1. Co2O3 (dicobalt trioxide) (space group Ia-3, #206): HSE06 theoretical band gap 2.9 eV; vs expt.: Co2O3 (phase not stated): band gap 1.8 eV (approximate value)
2. Sr2RhAl (space group R3m, #160): r2SCAN formation energy -0.5 eV per atom
3. C16H11N3 (space group P-1, #2), under 3 GPa pressure: HSE06+D3 theoretical smallest direct gap 2.335 eV, hole mass (harmonic mean over directions) 1.627 m_e
4. CdHg2Zn2S5 (space group C2221, #20), in the MgHg2Zn2S5 lattice: HSE06 theoretical smallest direct gap 1.557 eV
5. ZnWN2 (space group P63mc, #186): HSE06 (remark: doubtful: it includes the strain energy of another functional's geometry) formation energy -0.3 eV per atom
6. Sn2SeTe, ultrathin sheet, +2% in-plane biaxial strain: HSE12s theoretical band gap 1.4 eV
7. CH3F2NOS (space group P-1, #2), under 1 GPa pressure: rVV10 (remark: without LO-TO splitting) highest zone-center phonon 3080 cm⁻¹
8. Pb5Sn3 (space group P4/mmm, #123): rev-vdW-DF2 (remark: without LO-TO splitting) highest zone-center phonon 84 cm⁻¹
9. BaOsF6 (space group R-3m, #166): LDA largest spin moment on one atom 1.537 μB
10. BaAgBr6 (space group C2/m): HSE06 (remark: doubtful: it includes the strain energy of another functional's geometry) formation energy -0.9 eV per atom
11. Sr2CdO2I2 (space group C2/m, #12): rVV10 (remark: without LO-TO splitting) highest zone-center phonon 504 cm⁻¹
12. LaY3Hf4O14 (space group R-3m, #166), biaxially strained by -1.5% in the (0001) plane, cell otherwise fixed: r2SCAN (remark: doubtful: two programs disagree under PBEsol) energy relative to the unstrained cell 8.989 meV/atom